DFT results

Ba3MgPu2O9 in P-3m1
functional: r²SCAN
nearest neighbours (Pu–O): 2.08 Å
nearest neighbours (Mg–O): 2.12 Å
nearest neighbours (Ba–O): 2.93 Å

BaLaAu in I4mm
functional: r²SCAN
quadrupole coupling size (La): 30.4 MHz
highest NQR line (La): 6.51 MHz

BaPdAgAu in R3m
functional: r²SCAN
mean Bader basin volume (Ba): 28.6 Å³
mean Bader basin volume (Pd): 24.2 Å³
mean Bader basin volume (Ag): 23.2 Å³
mean Bader basin volume (Au): 27.1 Å³

La2YPd9 in P4/mmm
functional: r²SCAN
unscreened plasma energy of free electrons: 4.04 eV
least unscreened plasma energy over polarisations: 3.57 eV
lowest plasmon: 1.05 eV
width of clear window above plasmon: 0.39 eV
sunlight absorbed by an opaque piece: 52 %
daylight through a 10 nm film: 19 %

Pd5GaSi in P4/mmm
functional: r²SCAN
nearest neighbours (Pd–Si): 2.43 Å
nearest neighbours (Pd–Ga): 2.76 Å
nearest neighbours (Pd–Pd): 2.76 Å

TaNbC in P3m1
functional: r²SCAN
colour CIELAB (L*): 76
colour CIELAB (a*): 0.00
colour CIELAB (b*): 2
colour CIELAB (C*): 2

Ti8PtAg3 in P4/mmm
functional: r²SCAN
volume: 16.9 Å³ per atom

CaY2Cu2 in P4/mbm
functional: r²SCAN
plasma frequency: 2.54 eV
rms Fermi velocity: 2.37 ×10⁵ m/s
resistivity times mean free path: 20.3 ×10⁻¹⁶ Ω m²
lowest plasma frequency: 2.32 eV
highest plasma frequency: 2.92 eV
resistivity times mean free path along best axis: 15.8 ×10⁻¹⁶ Ω m²

Rh6PtAl in C2/m
functional: r²SCAN
reflectance (450 nm): 72 %
reflectance (550 nm): 76 %
reflectance (633 nm): 78 %
reflectance (650 nm): 78 %

BaMnFeF7 in C2/c
functional: r2SCAN+U
Curie temperature: 45 K
mean field temperature: 146 K
Curie Weiss temperature: -166 K
magnon bandwidth: 17 meV

Co2MoGa in P4/mmm
functional: r²SCAN
plasma frequency: 4.61 eV
rms Fermi velocity: 5.63 ×10⁵ m/s
resistivity times mean free path: 13.9 ×10⁻¹⁶ Ω m²
lowest plasma frequency: 3.95 eV
highest plasma frequency: 4.91 eV
resistivity times mean free path along best axis: 12.5 ×10⁻¹⁶ Ω m²

Li2CuF5 in C2/c
functional: r²SCAN
nearest neighbours (Cu–F): 1.86 Å
nearest neighbours (Li–F): 1.87 Å

Ag3Sc3ZrS8 in R-3m
functional: r²SCAN
nearest neighbours (Zr–S): 2.58 Å
nearest neighbours (Sc–S): 2.59 Å
nearest neighbours (Ag–S): 2.78 Å

Rb3Ir2H9 in P63/mmc
functional: r²SCAN
theoretical least direct gap: 2.63 eV
theoretical band gap with spin-orbit coupling: 2.51 eV

Y2Ni4ZnAs3 in P-4m2
functional: r²SCAN
mean Bader basin volume (Y): 14.8 Å³
mean Bader basin volume (Ni): 13.6 Å³
mean Bader basin volume (Zn): 13.7 Å³
mean Bader basin volume (As): 19.2 Å³

PtZr6Cl15 in Im-3m
functional: r2SCAN+rVV10
magnetisation: 0.020 T
spin polarisation at Fermi level: 68 %